perovskite CaCsF₃ by PBEsol → lowest Γ-point phonon frequency excluding acoustic modes (imaginary reported as negative) 85.08 cm⁻¹, average high-frequency dielectric constant 2.409, long-wavelength index of refraction (isotropic average) 1.552, signed birefringence (nε − nω) 0.000
AgO₃W (Pm3̄m) by optB86b-vdW → lowest Γ-point phonon frequency excluding acoustic modes (imaginary reported as negative) 84.43 cm⁻¹
CoCuIn₂ (P4/mmm) by PBEsol (remark: not the ground state) → lowest Γ-point phonon frequency excluding acoustic modes (imaginary reported as negative) 103.0 cm⁻¹
HgMgNa₂ (P6₃/mmc) by RPBE → lowest Γ-point phonon frequency excluding acoustic modes (imaginary reported as negative) 27.98 cm⁻¹
GeSe₆Sn₂, 2D form by PBEsol → lowest Γ-point phonon frequency excluding acoustic modes (imaginary reported as negative) 54.40 cm⁻¹
hexagonal close-packed Ru, (101̄0) biaxial strain, ε = +3% by EAM (force field) → lowest Γ-point phonon frequency excluding acoustic modes (imaginary reported as negative) 186.1 cm⁻¹
H₄MgO₄Zn (C2/m), -0.75% uniaxial deformation along [010] by PET-OMat-S+D3(BJ) (machine-learned potential) → lowest Γ-point phonon frequency excluding acoustic modes (imaginary reported as negative) 141.9 cm⁻¹
Al6P4AsSb (Cm) by GFN1-xTB (tight binding) → lowest Γ-point phonon frequency excluding acoustic modes (imaginary reported as negative) 17.74 cm⁻¹
Zr3Sn3N8 (R-3m) by PBEsol → lowest Γ-point phonon frequency excluding acoustic modes (imaginary reported as negative) 85.49 cm⁻¹, average high-frequency dielectric constant 8.399, long-wavelength index of refraction (isotropic average) 2.898
ReSiTi (P6̄2m) by PBE → lowest Γ-point phonon frequency excluding acoustic modes (imaginary reported as negative) 141.3 cm⁻¹
Li₆O₄Zn (P4₂/nmc), (001) biaxial strain, ε = +1% by PBE → lowest Γ-point phonon frequency excluding acoustic modes (imaginary reported as negative) 132.7 cm⁻¹
MgCd2ZnO4 (P3m1) by SevenNet-0 (machine-learned potential) → lowest Γ-point phonon frequency excluding acoustic modes (imaginary reported as negative) 39.45 cm⁻¹
SSeTi, 2D form, biaxially strained in plane by +3% by GFN1-xTB (tight binding) → lowest Γ-point phonon frequency excluding acoustic modes (imaginary reported as negative) 153.2 cm⁻¹
GeO₈Si₂Sn (Cmm2) by PBEsol → lowest Γ-point phonon frequency excluding acoustic modes (imaginary reported as negative) 164.7 cm⁻¹, average high-frequency dielectric constant 3.992, long-wavelength index of refraction (isotropic average) 1.998
Al₂O₆SrZr (R32) by SevenNet-l3i5 (machine-learned potential) → lowest Γ-point phonon frequency excluding acoustic modes (imaginary reported as negative) -212.6 cm⁻¹
GeNi₂Pt₂Si₃ (Pm) by PET-OMat-S (machine-learned potential) → lowest Γ-point phonon frequency excluding acoustic modes (imaginary reported as negative) 73.96 cm⁻¹
MoSTe, 2D form, biaxially strained in plane by -2% by PBE → lowest Γ-point phonon frequency excluding acoustic modes (imaginary reported as negative) 157.3 cm⁻¹
TaNb2W4Al (P4/mmm) by PET-MAD-S 1.6 (machine-learned potential) → lowest Γ-point phonon frequency excluding acoustic modes (imaginary reported as negative) 119.3 cm⁻¹
HfSi₂Zr (Pmm2) by PET-OMat-S (machine-learned potential) → lowest Γ-point phonon frequency excluding acoustic modes (imaginary reported as negative) -70.13 cm⁻¹
fluorite-type CoSi2 (Fm-3m), +3% uniaxial strain along [110], other dimensions held by LDA → lowest Γ-point phonon frequency excluding acoustic modes (imaginary reported as negative) 310.8 cm⁻¹
BrMg₂Sb (R3m) by SevenNet-0+D3(BJ) (machine-learned potential) (remark: doubtful: it relaxed to a cell whose proportions differ from the given one's by over 8%) → lowest Γ-point phonon frequency excluding acoustic modes (imaginary reported as negative) 35.49 cm⁻¹
GeHfN₂ (P4/mmm) by PET-OMat-S (machine-learned potential) → lowest Γ-point phonon frequency excluding acoustic modes (imaginary reported as negative) -214.5 cm⁻¹
w-BN by PBE+D4 → lowest Γ-point phonon frequency excluding acoustic modes (imaginary reported as negative) 473.2 cm⁻¹
wurtzite AlN, +1.6% uniaxial deformation along [0001], cell otherwise fixed by MEAM (force field) → lowest Γ-point phonon frequency excluding acoustic modes (imaginary reported as negative) 185.7 cm⁻¹